When Nb3V3Al2 (I4mm, No. 107) is calculated with TM (remark: doubtful: the cell isn't fully relaxed), the E_f is -0.13 eV atom⁻¹.